[rev-vdW-DF2] clean NiAl(110) surface, ordered monolayer of the thiol C8H18S (R-SH → RS* + ½ H2, R = octyl), Γ = 3.46 molecules nm⁻², 2/cell (remark: this kind of calculation missed its lab check): ML thickness (top atom of uncoated substrate to top atom of film, leaving out H) = 7.7 Å
[HSE06 on r2SCAN geometries] amorphous indium zinc oxide with an atomic In:Zn ratio of 5:1, In atom (bonded to 4 O; 3.16 Å from the defect) at two interstitial H from a split H2 (charge 0; as one H on metal and a hydroxyl; the metals nearest to either H are In at 1.8 Å, Zn at 2.3 Å, Zn at 2.4 Å, In at 2.8 Å and In at 2.8 Å) (remark: such values missed their lab check, which had only other elements; a learned potential made the glass): ¹¹⁵In quadrupolar coupling constant C_Q = 315 MHz
[ωB97M-V//ωB97X-D3(BJ)] reactant-side complex in the gas-phase protolytic ligand exchange Ti(CH₃)Cl₃ + HN(CH₃)₂ → Ti(N(CH₃)₂)(CH₃)Cl₂ + HCl, singlet spin state (remark: not checked against measurements): enthalpy change from the free reactants at 298 K = -71.1 kJ/mol
[r2SCAN+rVV10//rev-vdW-DF2] the reaction MoO2Br2* → MoOBr2* + O* on Si-terminated tetragonal MoSi2(112) precovered with 6.5 Br per nm², 1.24 nm² cell (remark: the same calculation in rev-vdW-DF2 missed its lab check on clean surfaces' barriers; the surface itself rearranges; it may split as it lands; the layer has a lower arrangement that the search missed; the saddle has no imaginary mode on a rigid slab): activation barrier relative to the adsorbed reactant = 1.29 eV